Simulation summary

compound & space group & case & method & remark & result \\
\hline
CoAl3 & Pnma & (110) face, nonmagnetic calculation & DFT-r2SCAN & - & surface energy σ 1.62 J m-2 \\
Na2ZrCl6 & P42/mnm & - & r²SCAN+rVV10 & - & formation energy ΔE_cp relative to the most competing phases 7 meV/atom \\
Ba3AlO3NHF & Pnma & (011) surface & band alignment in G0W0 (on r²SCAN's bands) & about 1.3 eV more on a face of like energy & G0W0 ionization potential of the most stable surface 4.20 eV; E_vac − E_CBM (G_0W_0) -1.42 eV \\
TiV2C2 & R-3m & - & DFT (LDA) & - & net magnetization 0.00 μB per atom \\